Simulation summary

* HfO8Si2Sn (Imm2): PBEsol CBM effective mass 0.33 m_e
* Al3N7Sc4 (Immm): PBE hole conductivity effective mass (directional harmonic mean) 0.420 m_e